Q: What does ωB97M-V//ωB97X-D3(BJ) give for the InH₂⁺ + Br + 2e⁻ channel in electron ionization of gaseous InH₂Br (remark: not checked against measurements)?
A: The minimum energy thermochemically required for the reaction at 0 K is 10.28 eV.

Q: What does r²SCAN-D4//ωB97X-D3(BJ) give for the gas-phase dissociative ionization e⁻ + Co(SiCl3)(CO) → Co(CO) + SiCl3⁺ + 2 e⁻ (remark: not checked against measurements)?
A: The minimum energy thermochemically required for the reaction at 0 K is 10.72 eV.

Q: What does CCSD(T)//ωB97X-D3(BJ) give for the gas-phase dissociative ionization e⁻ + (SiMeCl2)2 → CH3SiCl2SiCl2CH2 + H⁺ + 2 e⁻ (parent molecule: 1,1,2,2-tetrachloro-1,2-dimethyldisilane) (remark: not checked against measurements)?
A: The minimum energy thermochemically required for the reaction at 0 K is 17.93 eV.

Task: estimate the B2GP-PLYP-D3(BJ)//ωB97X-D3(BJ) result for the gas-phase dissociative electron attachment e⁻ + OsMe → Os⁻ + CH3 (remark: not checked against measurements).
Answer: minimum energy thermochemically required for the reaction at 0 K 1.59 eV

Q: What does B2GP-PLYP-D3(BJ)//ωB97X-D3(BJ) give for the gas-phase ion-pair formation e⁻ + CuCp → Cu⁺ + Cp⁻ + e⁻ (remark: not checked against measurements)?
A: The minimum energy thermochemically required for the reaction at 0 K is 8.36 eV.

Task: estimate the CCSD(T)//ωB97X-D3(BJ) result for the electron-impact fragmentation of MoOCl₂ gas into the cation MoCl₂⁺ and the atomic anion O⁻ (remark: not checked against measurements; some of this molecule's thresholds have a large triples correction).
Answer: minimum energy thermochemically required for the reaction at 0 K 14.02 eV

Q: What does ωB97M-V//ωB97X-D3(BJ) give for the electron-impact fragmentation of MoO(OH) gas into the cation Mo(OH)⁺ and the atomic anion O⁻ (remark: not checked against measurements; unsure, as CCSD(T) disagrees)?
A: The minimum energy thermochemically required for the reaction at 0 K is 12.43 eV.

Q: What does ωB97M-V//ωB97X-D3(BJ) give for the CF₂⁺ + O + 2e⁻ channel in electron ionization of gaseous COF₂ (remark: not checked against measurements)?
A: The minimum energy thermochemically required for the reaction at 0 K is 18.13 eV.

Task: estimate the r²SCAN-D4//ωB97X-D3(BJ) result for the Re(NH₂)⁺ + O + 2e⁻ channel in electron ionization of gaseous ReO(NH₂) (remark: not checked against measurements).
Answer: minimum energy thermochemically required for the reaction at 0 K 14.14 eV

Task: estimate the r²SCAN-D4//ωB97X-D3(BJ) result for the gas-phase dissociative electron attachment e⁻ + InMe2(OSiH3) → InMe2⁻ + SiH3O (remark: not checked against measurements).
Answer: minimum energy thermochemically required for the reaction at 0 K 2.92 eV

Task: estimate the PBE0-D3(BJ)//ωB97X-D3(BJ) result for the TaCl⁺ + Cl + 2e⁻ channel in electron ionization of gaseous TaCl₂ (remark: not checked against measurements; a ground state's spin is unsure).
Answer: minimum energy thermochemically required for the reaction at 0 K 12.54 eV

Task: estimate the B2GP-PLYP-D3(BJ)//ωB97X-D3(BJ) result for the electron-induced dipolar dissociation of gaseous MoCl₅(NCO) into MoCl₅⁺ and NCO⁻ (remark: not checked against measurements).
Answer: minimum energy thermochemically required for the reaction at 0 K 7.40 eV

Task: estimate the r²SCAN-D4//ωB97X-D3(BJ) result for the gas-phase dissociative electron attachment e⁻ + SnCpMe3 → SnCpMe2⁻ (rearranged) + CH3 (remark: not checked against measurements).
Answer: minimum energy thermochemically required for the reaction at 0 K 0.57 eV

Q: What does r²SCAN-D4//ωB97X-D3(BJ) give for the gas-phase dissociative ionization e⁻ + TaF5(SMe2) → TaF4(SMe2) + F⁺ + 2 e⁻ (remark: not checked against measurements)?
A: The minimum energy thermochemically required for the reaction at 0 K is 23.85 eV.

Q: What does PBE0-D3(BJ)//ωB97X-D3(BJ) give for the gas-phase dissociative attachment of an electron to [InI₃]2 (ionic fragment: InI₃⁻, neutral fragment: InI₃) (remark: not checked against measurements)?
A: The minimum energy thermochemically required for the reaction at 0 K is -1.40 eV.

Task: estimate the B2GP-PLYP-D3(BJ)//ωB97X-D3(BJ) result for the Cl-loss channel forming WCl₂(NH₂)⁻ in DEA to gaseous WCl₃(NH₂) (remark: not checked against measurements; a ground state's spin is unsure).
Answer: minimum energy thermochemically required for the reaction at 0 K 2.75 eV

Task: estimate the PBE0-D3(BJ)//ωB97X-D3(BJ) result for the gas-phase dissociative ionization e⁻ + V(OMe)4 → V(OMe)3⁺ + OCH3 + 2 e⁻ (remark: not checked against measurements).
Answer: minimum energy thermochemically required for the reaction at 0 K 9.94 eV

Task: estimate the ωB97M-V//ωB97X-D3(BJ) result for the gas-phase dissociative ionization e⁻ + BMe2 → BMe + CH3⁺ + 2 e⁻ (remark: not checked against measurements).
Answer: minimum energy thermochemically required for the reaction at 0 K 12.85 eV

Task: estimate the B2GP-PLYP-D3(BJ)//ωB97X-D3(BJ) result for dissociative electron attachment to gas-phase MoSF₄ yielding F⁻ and MoSF₃ (remark: not checked against measurements).
Answer: minimum energy thermochemically required for the reaction at 0 K 1.24 eV

Q: What does PBE0-D3(BJ)//ωB97X-D3(BJ) give for NH₂⁻ formation via Ir atom loss upon electron attachment to gas-phase Ir(NH₂) (remark: not checked against measurements)?
A: The minimum energy thermochemically required for the reaction at 0 K is 2.50 eV.

Q: What does PBE0-D3(BJ)//ωB97X-D3(BJ) give for the gas-phase dissociative ionization e⁻ + Sn(OH)(dmap) → Sn(OH)⁺ + dmap + 2 e⁻ (dmap: 1-dimethylamino-2-propoxo) (remark: not checked against measurements)?
A: The minimum energy thermochemically required for the reaction at 0 K is 10.69 eV.

Q: What does PBE0-D3(BJ)//ωB97X-D3(BJ) give for the gas-phase ion-pair formation e⁻ + Al(allyl) → Al⁺ + allyl⁻ + e⁻ (remark: not checked against measurements)?
A: The minimum energy thermochemically required for the reaction at 0 K is 8.31 eV.

Task: estimate the ωB97M-V//ωB97X-D3(BJ) result for the electron-induced loss of a singly charged fluorine cation from gas-phase FeF₂(CO)₄ leaving neutral FeF(CO)₄ and 2 free electrons (remark: not checked against measurements; the double hybrid and the other functionals disagree; a ground state's spin is unsure).
Answer: minimum energy thermochemically required for the reaction at 0 K 20.94 eV

Task: estimate the r²SCAN-D4//ωB97X-D3(BJ) result for the gas-phase dissociative ionization e⁻ + SiMe3(CH2Ph) → SiMe3 + CH2Ph⁺ + 2 e⁻ (remark: not checked against measurements).
Answer: minimum energy thermochemically required for the reaction at 0 K 10.44 eV

Q: What does PBE0-D3(BJ)//ωB97X-D3(BJ) give for the F-loss channel forming MoCl₃⁻ in DEA to gaseous MoFCl₃ (remark: not checked against measurements)?
A: The minimum energy thermochemically required for the reaction at 0 K is 2.16 eV.

Task: estimate the ωB97M-V//ωB97X-D3(BJ) result for the electron-impact fragmentation of CoCl₂(C₂H₄) gas into the cation CoCl(C₂H₄)⁺ and the atomic anion Cl⁻ (remark: not checked against measurements).
Answer: minimum energy thermochemically required for the reaction at 0 K 7.64 eV

Task: estimate the ωB97M-V//ωB97X-D3(BJ) result for the gas-phase negative-ion formation process CN + e⁻ → C⁻ + N (parent molecule: cyano radical) (remark: not checked against measurements).
Answer: minimum energy thermochemically required for the reaction at 0 K 6.14 eV

Task: estimate the ωB97M-V//ωB97X-D3(BJ) result for the gas-phase ion-pair formation e⁻ + NbCl4 → NbCl3⁺ + Cl⁻ + e⁻ (remark: not checked against measurements).
Answer: minimum energy thermochemically required for the reaction at 0 K 8.57 eV

Q: What does ωB97M-V//ωB97X-D3(BJ) give for the gas-phase ion-pair formation e⁻ + iPrOH → OiPr⁺ (rearranged) + H⁻ + e⁻ (parent molecule: isopropanol) (remark: not checked against measurements)?
A: The minimum energy thermochemically required for the reaction at 0 K is 9.22 eV.

Task: estimate the CCSD(T)//ωB97X-D3(BJ) result for the gas-phase dissociative electron attachment e⁻ + SiH3(nPr) → SiH2(nPr)⁻ + H (remark: not checked against measurements).
Answer: minimum energy thermochemically required for the reaction at 0 K 2.68 eV

Task: estimate the CCSD(T)//ωB97X-D3(BJ) result for the electron-impact fragmentation of PHF₂ gas into the cation PHF⁺ and the atomic anion F⁻ (remark: not checked against measurements).
Answer: minimum energy thermochemically required for the reaction at 0 K 11.18 eV

Task: estimate the r²SCAN-D4//ωB97X-D3(BJ) result for the H-loss channel forming PH⁻ in DEA to gaseous PH₂ (remark: not checked against measurements).
Answer: minimum energy thermochemically required for the reaction at 0 K 2.27 eV